Calculated properties

Calculations on the gas-phase reaction Si(CH2SiMe3)(OMe)3 → Si(OMe)3 + CH2SiMe3 with PBE0-D3(BJ) yield a r(Si-C), leaving ligand, reactant geometry of 1.842 angstrom, a sum of Wiberg-Mayer bond orders to the leaving ligand of 0.83, a reciprocal of the compliance constant of the bond that breaks of 306 N/m, a net charge on the dissociating ligand in the undissociated reactant from Bader analysis of -0.69 e and a vertical bond dissociation energy, electronic energy only of 455 kJ/mol.
With PBE0-D3(BJ), we obtain for the gas-phase reaction SiMe3(tBu) → SiMe3 + tBu a r(Si-C), leaving ligand, reactant geometry of 1.906 angstrom, a sum of Wiberg-Mayer bond orders to the leaving ligand of 0.83, a reciprocal of the compliance constant of the bond that breaks of 254 N/m, a net charge on the dissociating ligand in the undissociated reactant from Bader analysis of -0.69 e and a vertical bond dissociation energy, electronic energy only of 374 kJ/mol.